Simulation summary

At the HSE06@PBE level, triclinic Ba4HfZr3S12 (space group P-1) shows a calculated band gap of 2.10 eV.
At the DFT (PBE) level, a (100)-oriented film of VO2 (thickness ~11 Å, S replacing the outermost O atoms) shows a calculated band gap of 0.00 eV.